[r2SCAN ΔSCF on r2SCAN+rVV10 geometries] bare (111)-oriented copper surface, surface Cu atom (bonded to 9 Cu, and to N of the adsorbate; 0.1 Å above the adsorbate-free surface's top heavy atom; one of 3 alike) beside reacted FNO (split into F (on Cu) and NO (on Cu)), θ = 1.14 nm⁻² (remark: its lab check passed, but had no case like this; other products may be lower): Cu 2p3/2 BE (vs. E_F, one-point calibration to experiment) = 932.84 eV, Cu 2p3/2 binding energy shift relative to the substrate peak = 0.04 eV, ΔBE_initial(Cu 2p3/2) vs. substrate peak = 0.21 eV, final-state component of the Cu 2p3/2 CLS (referenced to the substrate line) = -0.17 eV